DFT results

- orthorhombic CdBeSe2 [Pna21], (100) surface, 10.1 Å thick layer: r2SCAN γ_surf 0.38 J/m^2
- tetragonal In2Mg6N [P4/mmm], neutral vacant N site (Va_N), 36-atom host supercell: PBEsol N(E) within ~0.4 eV of E_F 0.357 states/eV per atom
- monoclinic VOF2 [P21/c]: r2SCAN+D3(BJ) largest atomic spin magnetic moment 0.818 μB
- monoclinic Ta3Si5C8 [Pm], Si-site B (B_Si) (site 3 of 5), 1 out of 10: r2SCAN+SOC (remark: doubtful: it includes the strain energy of another functional's geometry) energy of substitution 1.28 eV
- tetragonal ZnIr3V2 [P4/mmm], (101) surface, 10.7 Å thick layer: r2SCAN+SOC work function φ 4.40 eV
- tetragonal Sn3Sb2As [I4/mmm], neutral vacant Sb site (Va_Sb), 30-atom host supercell: r2SCAN+D3(BJ)-ATM+SOC N(E) within ~0.4 eV of E_F 0.441 states/eV per atom
- rhombohedral MoMg3O6 [R3], neutral vacant Mg site (Va_Mg) (site 3 of 3), 70-atom supercell, elemental reference states: LDA (remark: doubtful: it includes the strain energy of another functional's geometry) formation enthalpy 8.47 eV
- Heusler InAu2Y [Fm-3m], (110) surface, 4.9 Å thick layer: v2-sregTM work function φ 4.04 eV
- monoclinic BiAuMgTe3 [P21/m], (110) surface, 7.8 Å thick layer: TM E_vac − E_CBM 3.84 eV
- CmPd3 [Pm-3m], (111) surface, 9.4 Å film: LDA (remark: not the ground state) work function φ 4.28 eV
- YFeB [P4/nmm], (100) surface, 12.3 Å film: PBEsol work function φ 3.79 eV
- orthorhombic AlCu5Ag6 [Amm2], neutral vacant Cu site (Va_Cu) (next to 4 Ag, 2 Al and 6 Cu), 36-atom supercell, elemental reference states: PBEsol formation enthalpy 0.92 eV
- orthorhombic Ga3La3Ge [Imm2], neutral Ga on the Ge site (Ga_Ge), 35-atom host supercell: r2SCAN average outward movement of the atoms coordinating the defect site -0.027 Å, largest host-atom relaxation distance 0.032 Å
- NiFe2Te2, Fe-site Co (Co_Fe) in a sheet, 1 out of 8: LDA work function φ 4.29 eV
- tetragonal InCrHf2 [P4/mmm], (110) surface, 11.5 Å thick layer: PBEsol work function φ 4.40 eV
- tetragonal Pt7MnGe2 [I4/mmm]: PBEsol formation energy -0.35 eV atom⁻¹